When a freestanding sheet of ReZrS$_4$ is calculated with r²SCAN+SOC, the work function is 5.81 eV.

When a freestanding sheet of MnTaTe$_2$ (No. 14) (1 ML) is calculated with HSE06+D3(BJ) (remark: doubtful), the work function is 4.29 eV.

When a (110) slab of BiAu$_3$Mg$_2$ (No. 123) (9.4 Å thick film) is calculated with r²SCAN, the work function is 4.12 eV.

We ran HSEsol on a (11$\bar{2}$0) slab of Ni$_2$PtCo$_3$ (No. 156) (7.7 Å thick film) (remark: doubtful: the run may have ended in a false, metastable or unconverged electronic or spin state) and found that its work function is 4.49 eV.

When a (001) slab of RuPS (No. 14) (8.1 Å thick film) is calculated with MVS, the work function is 5.06 eV.

We ran r²SCAN+D3(BJ) on a (101) slab of Cu$_2$La$_2$CaO$_6$ (No. 139) (7.4 Å thick film) and found that its work function is 4.25 eV.

We ran r²SCAN+rVV10 on a (110) slab of Zn$_4$Pt$_5$W (No. 123) (5.9 Å thick film) and found that its work function is 4.91 eV.

When the (100) surface of BaGa (I4/mmm) (11.0 Å film) is calculated with v2-sregTM, the work function is 3.14 eV.

When the (100) surface of KFeAs (P4/nmm) (5.8 Å film) is calculated with PBEsol, the work function is 2.04 eV.

We ran r²SCAN on a (001) slab of Ni$_2$Mn (No. 141) (21.5 Å thick film) and found that its work function is 4.63 eV.

We ran HSE06 on a (10$\bar{1}$0) slab of CoMnGe (No. 189) (10.5 Å thick film) and found that its work function is 4.39 eV.

We ran PBEsol on a (110) slab of Zn$_3$CrZr$_4$ (No. 123) (4.6 Å thick film) and found that its work function is 4.02 eV.